Calculated properties

crystal & space group & case & theory & remark & result \\
\hline
Sc₄InN₅ & Immm & - & PET-OMat-S (machine-learned potential) & - & shear modulus (Hill average) 128.5 GPa; Young's modulus (Hill average) 313.6 GPa \\
In4PAs3 & R3m & +4.5% biaxial strain in the (0001) plane & GGA-PBEsol & - & strain normal to the (0001) plane -2.568 % \\
SnSSe & - & 2D slab, in the PtSSe lattice & GGA-PBEsol & - & ionization energy 5.8 eV \\
RbBi2 & Fd-3m & +2% biaxial strain in the (001) plane & revPBE & doubtful: the k-mesh, or the interpolation on it, may be too coarse & density of states within about 0.2 eV of the Fermi level 0.664 states/eV per atom \\
A15 Mo₃Ga & - & P = 1.5 GPa & WC & - & density of states within about 0.2 eV of the Fermi level 0.467 states/eV per atom \\
HfZr₂TaO₈ & P-4m2 & (100) biaxial strain, ε∥ = -3%, ε⊥ = 0 & GGA-PBEsol & doubtful & density of states within about 0.4 eV of the Fermi level 0.297 states/eV per atom \\
AlCu & P-1 & +2% [001] uniaxial strain & LDA & - & density of states within about 0.2 eV of the Fermi level 0.221 states/eV per atom \\
In₂AuSn & P3m1 & - & GGA-PBEsol & - & computed band gap 0.0 eV \\
MgCu₂VO₄ & P-6m2 & under biaxial strain of -1% in the (0001) plane & GGA-PBE & doubtful & strain normal to the (0001) plane 1.179 % \\
wurtzite SiGe & - & -1.2% [11-20] uniaxial strain & Tersoff (force field) & - & energy relative to the unstrained cell 1.396 meV/atom; uniaxial stress, positive in tension -1.745 GPa \\
GdFe₂SiC & Cmcm & - & PBE+U & - & volume 13 Å³/atom \\
La₃TaO₇ & Cmmm & - & GGA-PBE & doubtful & hole mass (harmonic mean over directions) 2.101 m_e \\